Simulation summary

With r²SCAN, we obtain for NbMnAs in Pnma, no. 62 a closest Mn–As contact distance of 2.44 angstrom and a closest Nb–As contact distance of 2.65 angstrom. With r2SCAN+U, we obtain for Cs2UI5Br in Cm, no. 8 a closest U–Br contact distance of 2.76 angstrom, a closest U–I contact distance of 3.01 angstrom, a closest Cs–Br contact distance of 3.81 angstrom and a closest Cs–I contact distance of 3.96 angstrom.